lead tin sulfide PbSnS2 (C2/m, monoclinic), (010) surface plane, 6.2 Å thick film; PET-OMAD-S (machine-learned potential); surface energy: 0.5 J/m²
BaSrFe2Rh2P4 (C222); r2SCAN; volume: 18 Å³ per atom